Calculated properties

Q: What does r2SCAN meta-GGA give for lattice diffusion of In in fcc Cu (remark: this method missed its lab check)?
A: The energy of the substitutional In above the most stable state of In there is 0.00 eV and the energy of the pair of substitutional In and a vacancy on Cu sites above the most stable state of In there is 0.86 eV.